Calculated properties

When Ti2MnFeRuCu [P4/nmm] is calculated with r2SCAN meta-GGA, the volume is 13.5 Å³/atom.
We ran r2SCAN meta-GGA on monoclinic Ba3FeTiN4 [P2_1/m, monoclinic] and found that its density is 5.22 g/cm³, its energy above competing phases is 103 meV/atom and its cohesive energy is 4.81 eV/atom.